Simulation summary

| Compound | Symmetry | System | Theory | Remark | Result |
|---|---|---|---|---|---|
| Al3Nb | I4/mmm | vacancies created by randomly removing Nb atoms, D022 structure, 12.0 per 100 lattice sites, or 48% of the Nb sites | PBEsol | a cell changed shape, which a film might not allow | typical spacing from one niobium atom to the closest other niobium atom 3.74 Å; typical distance d(Nb–Al) to the closest Al atom 2.69 Å; typical spacing from one aluminum atom to the closest other aluminum atom 2.68 Å |
| amorphous phase of NbSi2 | - | melt-quenched | PBEsol | a learned potential made the glass | typical nearest-neighbor distance rNN among Nb atoms 3.08 Å; typical interatomic distance from niobium to the closest silicon 2.55 Å; typical nearest-neighbor distance rNN among Si atoms 2.43 Å |